First-principles data

When Ca5YAu6 in Immm is calculated with DFT (r2SCAN) (remark: metallic, and in good metals electrons carry most of the heat), the ratio of bulk to shear moduli (K/G) is 2.45, the longitudinal sound velocity v$_L$ is 3.27 km s⁻¹, the S-wave velocity V$_S$ is 1.68 km s⁻¹, the Debye velocity is 1.88 km s⁻¹, the T$_{Debye}$ is 196 K and the κ$_L$,min is 0.45 W/(m·K). When Ca$_2$MgSb$_2$ in Cmc2$_1$ is calculated with r2SCAN+rVV10, the ratio of bulk to shear moduli (K/G) is 1.54, the longitudinal sound velocity v$_L$ is 4.13 km s⁻¹, the S-wave velocity V$_S$ is 2.44 km s⁻¹, the Debye velocity is 2.70 km s⁻¹, the T$_{Debye}$ is 260 K and the κ$_L$,min is 0.52 W/(m·K). We ran DFT (r2SCAN) on Mg$_4$PdAu$_3$ in R-3m (remark: metallic, and in good metals electrons carry most of the heat) and found that its ratio of bulk to shear moduli (K/G) is 2.56, its longitudinal sound velocity v$_L$ is 3.87 km s⁻¹, its S-wave velocity V$_S$ is 1.96 km s⁻¹, its Debye velocity is 2.20 km s⁻¹, its T$_{Debye}$ is 254 K and its κ$_L$,min is 0.65 W/(m·K). When FeIr$_3$Zn$_2$ in Cmmm is calculated with DFT (r2SCAN) (remark: metallic, and in good metals electrons carry most of the heat), the ratio of bulk to shear moduli (K/G) is 2.29, the longitudinal sound velocity v$_L$ is 4.93 km s⁻¹, the S-wave velocity V$_S$ is 2.59 km s⁻¹, the Debye velocity is 2.89 km s⁻¹, the T$_{Debye}$ is 362 K and the κ$_L$,min is 0.99 W/(m·K). When ilmenite-type NiTiO$_3$ is calculated with r2SCAN+U, the ratio of bulk to shear moduli (K/G) is 2.18, the longitudinal sound velocity v$_L$ is 7.99 km s⁻¹, the S-wave velocity V$_S$ is 4.26 km s⁻¹, the Debye velocity is 4.76 km s⁻¹, the T$_{Debye}$ is 656 K and the κ$_L$,min is 2.0 W/(m·K). When Cu$_3$GeO$_4$ in Pmn2$_1$ is calculated with DFT (r2SCAN), the ratio of bulk to shear moduli (K/G) is 3.79, the longitudinal sound velocity v$_L$ is 4.74 km s⁻¹, the S-wave velocity V$_S$ is 2.09 km s⁻¹, the Debye velocity is 2.36 km s⁻¹, the T$_{Debye}$ is 311 K and the κ$_L$,min is 0.97 W/(m·K). When Ag(AsF$_6$)$_2$ in P-1 is calculated with r2SCAN+rVV10, the ratio of bulk to shear moduli (K/G) is 2.21, the longitudinal sound velocity v$_L$ is 2.98 km s⁻¹, the S-wave velocity V$_S$ is 1.58 km s⁻¹, the Debye velocity is 1.77 km s⁻¹, the T$_{Debye}$ is 226 K and the κ$_L$,min is 0.63 W/(m·K). We ran DFT (r2SCAN) on LiErO2 in P21/c and found that its ratio of bulk to shear moduli (K/G) is 2.16, its longitudinal sound velocity v$_L$ is 5.26 km s⁻¹, its S-wave velocity V$_S$ is 2.82 km s⁻¹, its Debye velocity is 3.15 km s⁻¹, its T$_{Debye}$ is 404 K and its κ$_L$,min is 1.1 W/(m·K). We ran DFT (r2SCAN) on CaRuRhC2 in I-4m2 (remark: metallic, and in good metals electrons carry most of the heat) and found that its ratio of bulk to shear moduli (K/G) is 2.87, its longitudinal sound velocity v$_L$ is 5.38 km s⁻¹, its S-wave velocity V$_S$ is 2.62 km s⁻¹, its Debye velocity is 2.95 km s⁻¹, its T$_{Debye}$ is 364 K and its κ$_L$,min is 1.0 W/(m·K). We ran DFT (r2SCAN) on BaSrGa$_2$Si$_2$ in P6$_3$/mmc (remark: metallic, and in good metals electrons carry most of the heat) and found that its ratio of bulk to shear moduli (K/G) is 1.26, its longitudinal sound velocity v$_L$ is 5.02 km s⁻¹, its S-wave velocity V$_S$ is 3.12 km s⁻¹, its Debye velocity is 3.44 km s⁻¹, its T$_{Debye}$ is 349 K and its κ$_L$,min is 0.73 W/(m·K). When cubic perovskite BaRuO$_3$ in Pm-3m is calculated with DFT (r2SCAN) (remark: metallic, and in good metals electrons carry most of the heat), the ratio of bulk to shear moduli (K/G) is 1.74, the longitudinal sound velocity v$_L$ is 6.44 km s⁻¹, the S-wave velocity V$_S$ is 3.67 km s⁻¹, the Debye velocity is 4.08 km s⁻¹, the T$_{Debye}$ is 516 K and the κ$_L$,min is 1.4 W/(m·K). We ran DFT (r2SCAN) on Ca$_4$Pt$_2$Au in R-3m (remark: metallic, and in good metals electrons carry most of the heat) and found that its ratio of bulk to shear moduli (K/G) is 2.28, its longitudinal sound velocity v$_L$ is 3.50 km s⁻¹, its S-wave velocity V$_S$ is 1.84 km s⁻¹, its Debye velocity is 2.06 km s⁻¹, its T$_{Debye}$ is 211 K and its κ$_L$,min is 0.47 W/(m·K).